Computed values

Task: estimate the DFT-HSE06 result for a monoclinic As₂Ga₃P(010) slab (space group Cc) (5.9 Å film).
Answer: conduction band minimum below the vacuum level 4.63 eV

Task: estimate the rVV10 result for a nanosheet of orthorhombic HgINO₃ (space group Pnma) (2 layers).
Answer: conduction band minimum below the vacuum level 4.49 eV